HfO$_{2}$ (hafnium oxide) (space group Pca2$_{1}$), Ta substitutional on Hf / DFT-HSE06 (remark: some electrons of Ta_Hf(-3) may be the host's own) / metastable transition level above valence band (-2/-3): 5.26 eV / metastable transition level below conduction band (-2/-3): 0.82 eV